DFT results

Compound & System & Method & eQV_zz/h (⁶⁷Zn) [MHz] & Electric field gradient asymmetry parameter & Local spin population from Voronoi analysis [electrons] & PAW-sphere s spin population of the atom [electrons] & p-orbital spin population in the atom's PAW sphere [electrons] & Integrated d spin density inside the atomic PAW sphere [electrons] \\
\hline
wurtzite zinc oxide & Fe at the Zn position (FeZn), charge +1, spin 5/2, about C3v symmetry, nucleus: Zn with 4 O at 1.95 to 2.03 Å, 3.26 Å from the atom with the most spin, mean of 9 alike & HSE & 11.1 & 0.23 & 0.005 & 0.001 & 0.001 & 0.003 \\